{"compound": "non-crystalline Si3N4 with 4.3 surface NH2 and 4.3 surface NH per square nanometer", "system": "reaction N-H* + Ru(tmm)(CO)3 → N-Ru(CO)3(tmm·H)* (Ru(tmm)(CO)3 = tricarbonyl(trimethylenemethane)ruthenium) at a full inhibitor layer of butanoic acid (bound by nPrCOOH + NH2* → C4H7O2* + NH3; 4.3 per nm²), less one molecule per cell,, 10 Pa gas pressure, 1.16 nm² cell", "method": "transition-state theory on optB88-vdW//r²SCAN+rVV10", "remark": "not checked against measurements; its edge-sharing tetrahedra may be unusually reactive; no saddle was found; one patch of a glass that a learned potential made; the product can fall back, so it assumes a further step that takes 1 s; the products lie above the transition state; the slab has a lower form; with estimated vibrations", "lg(r_net / s⁻¹) per site, competing pathways excluded, T = 150 °C": -28.1, "lg(r_net / s⁻¹) per site, competing pathways excluded, T = 250 °C": -25.3, "lg(r_net / s⁻¹) per site, competing pathways excluded, T = 350 °C": -23.4}
{"compound": "bare ruthenium(0001)", "system": "reaction [C4H10O3P]H* + HfCl4 → [C4H10O3P]HfCl3* + HCl at a full inhibitor layer of butylphosphonic acid (bound by BuPO3H2 → PC4H10O3* + ½ H2; 5.7 per nm²), 10 Pa gas pressure, 1.57 nm² cell", "method": "transition-state theory on r²SCAN+rVV10", "remark": "not checked against measurements; a chelated product may be lower; a higher saddle may lie on the way; an unconfirmed saddle; the reference layer relaxed to a lower form; the separated products may be too high; with estimated vibrations", "lg(r_net / s⁻¹) per site, competing pathways excluded, T = 150 °C": -18.0, "lg(r_net / s⁻¹) per site, competing pathways excluded, T = 250 °C": -14.2, "lg(r_net / s⁻¹) per site, competing pathways excluded, T = 350 °C": -11.6}
{"compound": "amorphous Al2O3 with 7.2 OH per nm²", "system": "reaction O-[C3H9Si]* + GaMe3 → O-GaMe2* + [C3H9Si]Me (GaMe3 = trimethylgallium) at a full inhibitor layer of (dimethylamino)trimethylsilane (bound by SiMe3(NMe2) + H* → SiC3H9* + C2H7N; 2.7 per nm²), less one molecule per cell,, 1.11 nm² cell, gas at 10 Pa", "method": "transition-state theory on optB88-vdW//r²SCAN+rVV10", "remark": "not checked against measurements; an unconfirmed saddle; one patch of a glass that a learned potential made; the slab has a lower form; with estimated vibrations", "lg(r_net / s⁻¹) per site, competing pathways excluded, T = 150 °C": -14.6, "lg(r_net / s⁻¹) per site, competing pathways excluded, T = 250 °C": -12.0, "lg(r_net / s⁻¹) per site, competing pathways excluded, T = 350 °C": -10.5}
{"compound": "bare tungsten(110)", "system": "reaction Hf(NEtMe)4 → C12H31HfN4* + H* (by C-H scission; Hf(NEtMe)4 = tetrakis(ethylmethylamido)hafnium) at a full inhibitor layer of aniline (bound by aniline → C6H6N* + ½ H2; 2.0 per nm²), 10 Pa gas pressure, 1.48 nm² cell", "method": "transition-state theory on optB88-vdW//r²SCAN+rVV10", "remark": "not checked against measurements; an unconfirmed saddle; assumes that the H is carried off; with estimated vibrations", "lg(r_net / s⁻¹) per site, competing pathways excluded, T = 150 °C": 2.7, "lg(r_net / s⁻¹) per site, competing pathways excluded, T = 250 °C": 0.8, "lg(r_net / s⁻¹) per site, competing pathways excluded, T = 350 °C": -0.5}
{"compound": "amorphous SiO2 film surface with an areal OH density of 4.1/nm²", "system": "reaction O-[C3H9Si]* + MoO2Cl2 → O-MoO2Cl* + [C3H9Si]Cl at a full inhibitor layer of hexamethyldisilazane (bound by SiMe3(NHSiMe3) + H* → SiC3H9* + SiC3H11N; 2.8 per nm²), less one molecule per cell,, 10 Pa gas pressure, 1.45 nm² cell", "method": "transition-state theory on HSE06-D3(BJ)//r²SCAN+rVV10", "remark": "not checked against measurements; one patch of a glass that a learned potential made; the slab has a lower form; with estimated vibrations", "lg(r_net / s⁻¹) per site, competing pathways excluded, T = 250 °C": -9.8, "lg(r_net / s⁻¹) per site, competing pathways excluded, T = 400 °C": -7.7, "lg(r_net / s⁻¹) per site, competing pathways excluded, T = 550 °C": -6.3}
{"compound": "clean TiN(100) surface", "system": "reaction Mo(PhEt)2 → C16H19Mo* + H* (by C-H scission, on the surface's metal atoms; Mo(PhEt)2 = bis(ethylbenzene)molybdenum) at a full inhibitor layer of butylphosphonic acid (bound by BuPO3H2 → PC4H10O3* + ½ H2; 5.6 per nm²), less one molecule per cell,, 10 Pa gas pressure, 1.78 nm² cell", "method": "transition-state theory on r²SCAN+rVV10", "remark": "not checked against measurements; from a constrained structure, not a true saddle; its electronic state is in doubt; the final products' energy is unknown; with estimated vibrations", "lg(r_net / s⁻¹) per site, competing pathways excluded, T = 150 °C": -32.9, "lg(r_net / s⁻¹) per site, competing pathways excluded, T = 250 °C": -27.0, "lg(r_net / s⁻¹) per site, competing pathways excluded, T = 350 °C": -22.9}
{"compound": "amorphous Ta2O5 with 4.7 OH per nm²", "system": "reaction O-H* + Mo(NtBu)2(NMe2)2 → O-Mo(NtBu)(NHtBu)(NMe2)2* (Mo(NtBu)2(NMe2)2 = bis(tert-butylimido)bis(dimethylamido)molybdenum), 1.27 nm² cell, gas at 10 Pa", "method": "transition-state theory on HSE06-D3(BJ)//r²SCAN+rVV10", "remark": "r2SCAN+rVV10 missed its lab check on sticking probabilities; a lower, reacted state exists; crowded by its periodic images; one patch of a glass that a learned potential made; the product can fall back, so it assumes a further step that takes 1 s; the slab has a lower form; with estimated vibrations", "lg(r_net / s⁻¹) per site, competing pathways excluded, T = 150 °C": -0.7, "lg(r_net / s⁻¹) per site, competing pathways excluded, T = 250 °C": -0.6, "lg(r_net / s⁻¹) per site, competing pathways excluded, T = 350 °C": -2.7, "lg(r_net / s⁻¹) per site, competing pathways excluded, T = 450 °C": -4.8}
{"compound": "native oxide of Co metal (wurtzite CoO(0001) model, 5.7 bridging OH groups per nm²)", "system": "reaction Ru(tmm)(CO)3 → Ru(tmm)(CO)2* + CO (Ru(tmm)(CO)3 = tricarbonyl(trimethylenemethane)ruthenium), 10 Pa gas pressure, 1.40 nm² cell", "method": "transition-state theory on r²SCAN+rVV10", "remark": "this method missed its lab check on sticking probabilities; a lower path may exist", "lg(r_net / s⁻¹) per site, competing pathways excluded, T = 150 °C": -9.4, "lg(r_net / s⁻¹) per site, competing pathways excluded, T = 250 °C": -7.8, "lg(r_net / s⁻¹) per site, competing pathways excluded, T = 350 °C": -6.6, "lg(r_net / s⁻¹) per site, competing pathways excluded, T = 450 °C": -5.7}